Calculations on a Fe_Mo center (site 2 of 2) in monoclinic Mo2 S6 W1 (Cm) (on 1 of 6 sublattice sites) with PBE+D3(BJ) (remark: doubtful) yield a total spin magnetic moment of the cell of 1.923 Bohr magnetons.
With DFT-PBEsol, we obtain for a Cd_Al center (site 1 of 3) in monoclinic Al3 Ga1 N4 (Pm) (on 1 of 12 sublattice sites) a total spin magnetic moment of the cell of 1 Bohr magnetons and a largest local magnetic moment (spin contribution) of 0.250 Bohr magnetons.
With DFT-PBEsol, we obtain for rhombohedral Co6 Ir1 (R-3) a unit-cell parameter a of 6.595 Å, a c of 6.100 Å, a calculated density of 11.84 g/cc, an average nearest-neighbor distance of 2.453 Å and an average distance d_avg from Ir to the 12 nearest atoms of 2.508 Å.
Calculations on a Ca_Al^0 center in C15 CaAl2 (Fd-3m) (24-site supercell, μ_Al at the Al-rich limit) with DFT-PBEsol yield a ΔE_f of 2.47 eV.